Q: What does r²SCAN+rVV10 and r²SCAN give for the barium calcium bismuth selenide Ba₂Ca₂Bi₂Se (I4/mmm, no. 139)?
A: The hole polaron mass is 0.79 m_e.

Task: estimate the DFT-r2SCAN result for Zr3Ni4Bi2Sb2 (I-42m).
Answer: hole polaron mass 1.2 m_e

Task: estimate the r²SCAN+rVV10 and r²SCAN result for the barium strontium calcium telluride BaSr₂CaTe₄ (P2/m, no. 10).
Answer: hole polaron mass 0.82 m_e

Task: estimate the DFT-r2SCAN result for the yttrium aluminum oxide Y₄Al₄O₁₁ (P1, no. 1).
Answer: hole polaron mass 2.8 m_e

Q: What does r²SCAN+rVV10 and r²SCAN give for Ga₂SeTe₂ (Cc, no. 9)?
A: The hole polaron mass is 0.43 m_e.

Q: What does r²SCAN+rVV10 and r²SCAN give for Cd₃SeTe₂ (Cc, no. 9)?
A: The hole polaron mass is 0.59 m_e.

Task: estimate the DFT-r2SCAN result for AsOSrZn (P3̄m1, no. 164).
Answer: hole polaron mass 0.61 m_e

Q: What does r²SCAN+rVV10 and r²SCAN give for the potassium zinc arsenide KZnAs (P6₃/mmc, no. 194)?
A: The hole polaron mass is 0.43 m_e.

Task: estimate the r²SCAN+rVV10 and r²SCAN result for AsNSr₃ (Pnma, no. 62).
Answer: hole polaron mass 1.3 m_e

Q: What does DFT-r2SCAN give for 4H-aluminum nitride?
A: The hole polaron mass is 3.3 m_e.

Q: What does r²SCAN+rVV10 and r²SCAN give for MgZn2Te3 (Cc)?
A: The hole polaron mass is 0.66 m_e.

Q: What does r²SCAN+rVV10 and r²SCAN give for the potassium cadmium phosphide K₄CdP₂ (R3̄m, no. 166)?
A: The hole polaron mass is 8.9 m_e.

Task: estimate the DFT-r2SCAN result for YS₂ (yttrium disulfide) (P2₁/c, no. 14).
Answer: hole polaron mass 0.51 m_e

Q: What does DFT-r2SCAN give for half-Heusler PdSnZr?
A: The hole polaron mass is 0.81 m_e.

Q: What does r²SCAN+rVV10 and r²SCAN give for PSb₃Sn₂Zn₂ (C2, no. 5)?
A: The hole polaron mass is 0.16 m_e.

Q: What does r²SCAN+rVV10 and r²SCAN give for double perovskite AgAuCl₆Cs₂ (I4/mmm, no. 139)?
A: The hole polaron mass is 0.48 m_e.

Task: estimate the r²SCAN+rVV10 and r²SCAN result for Ba₂GeS₄ (Pnma, no. 62).
Answer: hole polaron mass 2.4 m_e

Q: What does DFT-r2SCAN give for Ca₂O₅Te (C2/c, no. 15)?
A: The hole polaron mass is 6.2 m_e.

Q: What does DFT-r2SCAN give for BLaN₂ (P1̄, no. 2)?
A: The hole polaron mass is 2.6 m_e.

Task: estimate the DFT-r2SCAN result for Al₂CO (aluminum monoxycarbide) (I4̄2d, no. 122).
Answer: hole polaron mass 2.2 m_e

Task: estimate the r²SCAN+rVV10 and r²SCAN result for Al2SbP (I-42d).
Answer: hole polaron mass 0.60 m_e

Q: What does DFT-r2SCAN give for GaOSbSr (P6₃mc, no. 186)?
A: The hole polaron mass is 0.52 m_e.

Q: What does r²SCAN+rVV10 and r²SCAN give for BiTeI (bismuth telluroiodide) (P3m1, no. 156)?
A: The hole polaron mass is 1.2 m_e.

Q: What does DFT-r2SCAN give for the barium platinum oxide Ba₂Pt₃O₈ (C2/m, no. 12)?
A: The hole polaron mass is 4.8 m_e.

Q: What does r²SCAN+rVV10 and r²SCAN give for the copper vanadium oxide CuVO₄ (Imma, no. 74)?
A: The hole polaron mass is 5.8 m_e.

Task: estimate the DFT-r2SCAN result for ScGa3N4 (Cm).
Answer: hole polaron mass 2.7 m_e

Task: estimate the DFT-r2SCAN result for the calcium zinc oxide CaZnO₂ (Pna2₁, no. 33).
Answer: hole polaron mass 28 m_e

Q: What does DFT-r2SCAN give for Mg3As2 (Ia-3)?
A: The hole polaron mass is 1.4 m_e.

Q: What does DFT-r2SCAN give for N₂OTiZn₂ (Cmc2₁, no. 36)?
A: The hole polaron mass is 2.6 m_e.

Q: What does DFT-r2SCAN give for GaInS₃SeZn (P1, no. 1)?
A: The hole polaron mass is 1.3 m_e.

Task: estimate the DFT-r2SCAN result for CaCuSTe₂Y (Cmcm, no. 63).
Answer: hole polaron mass 0.67 m_e

Task: estimate the DFT-r2SCAN result for SrSnO₃ (strontium stannate) (R3̄c, no. 167).
Answer: hole polaron mass 6.2 m_e